V2Ir3Zn(1 0 1) surface (P4/mmm), 10.7 Å thin film by rVV10 => electronic density of states near the Fermi level (within about 0.2 eV) 0.850 states/eV per atom
AgAlSnSe4 (Imma), Sb at the Se position (SbSe) (next to 1 Ag, 2 Al and 1 Sn), site fraction 1/16 by DFT-r2SCAN => cell length a 7.733 angstrom, unit-cell parameter b 8.004 angstrom, c lattice constant 11.10 angstrom, average bond length at the dopant site (4 nearest neighbors) 2.787 angstrom, volume change per atom 1.722 %
CrAl(0 0 1) surface (P4/nmm), 11.6 Å thin film by DFT-r2SCAN => WF 3.3 eV
Nb5WC3 (P3m1), neutral interstitial C (C_i), supercell of 36 atoms by DFT-HSE06 => electronic density of states near the Fermi level (within about 0.4 eV) 0.275 states/eV per atom
LaCuO3 (R-3c), Hf substituting for Cu, 1 in 8 by DFT-PBEsol => substitution energy E_sub -7.9 eV
In3Ga2As2Sb3 (R3m) by DFT-PBEsol => V/N 30 Å³ per atom
Pt5Se9Te (Cm) by BEEF-vdW => electronic density of states near the Fermi level (within about 0.4 eV) 0.294 states/eV per atom
InBNP (Cm) by r2SCAN+D3(BJ) => E_f 0.1 eV atom⁻¹
BaMg11Zn (P-1), neutral antisite Zn on the Mg sublattice (ZnMg) (next to 2 Ba, 9 Mg and 1 Zn), relative to the pure elements, supercell of 26 atoms by DFT-r2SCAN => formation enthalpy 0.0 eV
ZrCoPt2, (100)-oriented slab, t_film ≈ 8 Å, surface ∥ parent {110}_tet, Ni replacing the outermost Co by PBEsol+DMFT => calculated energy band gap 0.0 eV
WMoSSe3 (Pmc21) by MACE-MPA-0+D3(BJ) (machine-learned potential) (remark: without LO-TO splitting) => maximum zone-center phonon frequency (no LO-TO splitting) 393 1/cm
K3BiO4(1 0 0) surface (P-1), 12.1 Å thin film by DFT-r2SCAN => VBM depth below vacuum 4.6 eV
SrPtAl2Si(1 0 0) surface (I4mm), 10.5 Å thin film by DFT-HSE06 (remark: doubtful) => electronic density of states near the Fermi level (within about 0.2 eV) 0.277 states/eV per atom
CuZnP2O7 (C2), N substituting for O (site 1 of 4), 1 in 28 by HSEsol => calculated occupied-unoccupied gap 1.941 eV, total spin moment per cell 5 μ_B, maximum site-projected spin moment 0.811 μ_B
L21 ZrAu2In, Pt at the Au position (PtAu), site fraction 1/16 by PET-OMAD-S (machine-learned potential) => substitution energy E_sub -0.7 eV
Mn3Si (Pmmn), (100) surface, 8.2 Å film by PET-OMat-S (machine-learned potential) => surface formation energy 1.8 J/m2